Task: estimate the PBEsol result for the (001) surface of WV2O6 (space group P42/mnm) (8.6 Å film).
Answer: mean nearest-neighbour distance 1.871 Å, film thickness (nucleus to nucleus) 7.154 Å and minimum interatomic distance 1.822 Å

Task: estimate the optB88-vdW result for PdTl₂Cl₆(110) (space group Fm3̄m) (13.7 Å film).
Answer: electron affinity (EA) 6.48 eV

Task: estimate the r2SCAN result for ordered Sc₀.₂In₀.₆Ga₀.₂N (space group Imm2).
Answer: a 3.447 Å, unit-cell parameter b 3.450 Å and lattice parameter c 24.32 Å

Q: What does LDA give for the (110) surface of GaAsO4 (space group C2221) (15.0 Å film) (remark: doubtful: it includes the strain energy of another functional's geometry)?
A: The surface formation energy is 0.53 J/m².

Task: estimate the PBEsol result for AuAl₈(100) (space group I4/mmm) (8.5 Å film) (remark: doubtful).
Answer: DOS within ~0.2 eV of EF 0.394 states/eV per atom

Task: estimate the TM result for the (11-20) surface of Pt2Pd7 (space group P-31m) (9.5 Å film) (remark: doubtful: it includes the strain energy of another functional's geometry).
Answer: surface formation energy 2.18 J/m²

Task: estimate the HSE06 result for the (100) surface of SrMnNiGe2 (space group I-4m2) (6.2 Å film).
Answer: DOS within ~0.2 eV of EF 0.283 states/eV per atom, spin polarization P close to the Fermi level 6.54 % and largest on-site spin moment 3.965 Bohr magnetons

Q: What does LDA give for a substitutional Cd impurity at the Ag site in W₄Ag (space group I4/m) (1 in 5)?
A: The DOS within ~0.4 eV of EF is 0.774 states/eV per atom.

Task: estimate the PBEsol result for a substitutional Ba impurity at the Cs site in ordered Cs₀.₅K₀.₅ClF (space group I4mm) (1 in 5).
Answer: net spin magnetisation per cell 1 Bohr magnetons and largest on-site spin moment 0.431 Bohr magnetons

Task: estimate the BEEF-vdW result for a substitutional Ga impurity at the In site (4-fold site) in ScIn₂S₄ (space group Imma) (1 in 8) (remark: doubtful: it includes the strain energy of another functional's geometry).
Answer: substitutional energy -0.16 eV

Task: estimate the HSE06 result for a neutral H interstitial in TiSi₂C₃ (space group P3m1) (54-atom cell).
Answer: calculated widest band gap in the vicinity of the Fermi level 1.848 eV and calculated highest occupied to lowest unoccupied eigenvalue gap 0.000 eV

Task: estimate the PBEsol result for Hf₃Zr₃In (space group P6₃/m).
Answer: DOS within ~0.4 eV of EF 1.043 states/eV per atom

Task: estimate the r2SCAN result for Ba₅SbP₂ (space group Fmmm).
Answer: DOS within ~0.4 eV of EF 0.524 states/eV per atom

Task: estimate the LDA result for BaCu₄P₂(101̄1) (space group R3̄m) (6.9 Å film) (remark: doubtful: the cells may differ in a second way, such as a distortion that only some of them made, so their differences needn't come from the stated change).
Answer: workfunction 1.89 eV

Task: estimate the HSE06+D3 result for a sheet of WMoS3Se (space group Pmc21) (1 layer).
Answer: cleavage energy Ecl 0.36 J/m²

Task: estimate the HSE06 result for CuAlF₆ (space group R3̄).
Answer: calculated widest band gap in the vicinity of the Fermi level 6.332 eV, calculated highest occupied to lowest unoccupied eigenvalue gap 3.649 eV and largest on-site spin moment 1.274 Bohr magnetons